rVV10 run on LaSc2H3At6 (Cm) (remark: doubtful) finished: electron band mass = 1.21 m0
DFT-PBEsol run on K2LaYO4 (P2/m) (remark: doubtful) finished: electron band mass = 0.75 m0
PBEsol+D3(BJ) run on Cd2HgAsI3 (Pm) finished: electron band mass = 0.15 m0
TASK run on KNaLiP (R3m) finished: electron band mass = 0.35 m0
DFT-HSE06 run on CaMgCd2O4 (Cmmm) finished: electron band mass = 0.23 m0
BEEF-vdW run on Zn4Se3Te (R3m) finished: electron band mass = 0.08 m0
HISS run on Cu2InAlSeS3 (P1) finished: electron band mass = 0.22 m0
HISS+SOC run on CdHg2Zn2S5 (R3m) finished: electron band mass = 0.16 m0
TASK run on CsRbZnS (F-43m) finished: electron band mass = 0.44 m0
vdW-DF2 run on SrSnSO6 (P312) finished: electron band mass = 0.42 m0
r²SCAN+D3(BJ) run on TeAsI (P63mc) finished: electron band mass = 0.25 m0
DFT-PBEsol run on ScAgO2 (P63/mmc), +0.5% biaxial strain parallel to (0001) finished: electron band mass = 0.59 m0
DFT-r2SCAN run on Na2MgC2O6 (R-3m) finished: electron band mass = 0.88 m0
DFT-r2SCAN run on Lu2B2O4SeS (Cm) finished: electron band mass = 0.96 m0
DFT-r2SCAN run on Rb3K3Te2SSe3 (R3) finished: electron band mass = 0.37 m0
WC run on CdMg2Zn2S2Te3 (Cm) finished: electron band mass = 0.13 m0